compound; space group; system; experiment; theory; remark; result
Pd4Al3; Immm; -; -; r²SCAN+D3(BJ); -; formation enthalpy -0.7 eV per atom
SrPbTi2SnO8; Cm; -; -; MACE-MPA-0 (machine-learned potential); -; formation enthalpy -2.6 eV per atom
NiAu4Cu2; I4/mmm; -; -; SevenNet-0 (machine-learned potential); -; "polycrystalline shear modulus in the Voigt-Reuss-Hill approximation 27.15 GPa; Hill Young's modulus EH 76.05 GPa; elastic stiffness constant C11 179.9 GPa; elastic stiffness constant C12 116.4 GPa; elastic stiffness constant C13 116.6 GPa; elastic stiffness constant C33 124.9 GPa"
Bi2PS; R-3m; using the Bi2AsS cell parameters; -; MS-B86bl; -; "density of states within about 0.2 eV of the Fermi energy 0.470 states/eV per atom; ⟨vF⟩ 8.399 10⁵ m/s"
HfCuPtPd; Pmmm; -; -; r2SCAN; -; formation enthalpy -0.6 eV per atom
F; C2/m; pressure: 3 GPa; F2 (solid) at ambient pressure: density 1.9 g/cm³; r²SCAN+D3(BJ); doubtful; "lattice parameter a 4.894 Å; unit-cell parameter b 2.861 Å; unit-cell edge length c 3.668 Å; density 2.712 g/cm3; mean nearest-neighbor separation 1.397 Å; minimum distance from F to its nearest neighbors 1.397 Å"
Ca2AuPd; P4/mmm; -; -; PBEsol; -; "direction-averaged ρλ 13.43 10⁻¹⁶ Ω m²; (ρλ)_ab 13.64 10⁻¹⁶ Ω m²; product of resistivity and electron mean free path along the c direction 13.03 10⁻¹⁶ Ω m²; Poisson's ratio from the Hill-averaged bulk and shear moduli 0.307; polycrystalline P-wave velocity 3.622 km/s; speed of sound (shear waves, polycrystal) 1.910 km/s"
SrSn2Br5Cl; Cm; using the SrPb2Br5Cl cell parameters; -; HSE06; -; calculated Eg 3.5 eV
Ga2Al2AsP3; P3m1; -; -; PBEsol; -; formation enthalpy -0.5 eV per atom
Al4NPAs2; I-4; -; -; GFN1-xTB (tight binding); -; bulk modulus K 74 GPa
Ca5Se4Te; I4/m; -; -; PET-OMat-S+D3(BJ) (machine-learned potential); -; "polycrystalline shear modulus in the Voigt-Reuss-Hill approximation 32.73 GPa; Hill Young's modulus EH 80.29 GPa; elastic stiffness constant C11 106.0 GPa; elastic stiffness constant C12 25.26 GPa; elastic stiffness constant C13 15.87 GPa; elastic stiffness constant C33 114.0 GPa"
Zn2ScSn; P4/mmm; -; -; r2SCAN; -; "phonon contribution to the basal-plane electrical resistivity at room temperature 10.15 micro-ohm cm; c-axis resistivity due to electron-phonon scattering at room temperature 11.62 micro-ohm cm; λ 0.271; electron mean free path λ (300 K) 14.53 nm"
In2TeS4; C2/m; biaxial ε∥ = -1.5%, (001) plane; -; MACE-MPA-0+D3(BJ) (machine-learned potential); without LO-TO splitting; highest Γ-point phonon frequency 340 cm^-1
Ta2W3Mo4; P-3m1; -; -; BEEF-vdW; -; calculated Eg 0.0 eV
La2B; R-3m; -; -; r2SCAN; -; formation enthalpy 0.1 eV per atom
Rb2Ag2TiSe4; C222; -; -; BEEF-vdW; -; "reciprocal of the direction-averaged inverse hole effective mass 0.787 m_0; polycrystalline shear modulus in the Voigt-Reuss-Hill approximation 10.09 GPa; Hill Young's modulus EH 25.93 GPa; Poisson's ratio from the Hill-averaged bulk and shear moduli 0.285; polycrystalline P-wave velocity 2.740 km/s; speed of sound (shear waves, polycrystal) 1.502 km/s"